Within DFT-PBEsol, spinel silicon nitride is found to have a relative energy E_rel (reference: P31c structure) of 77.68 meV per atom.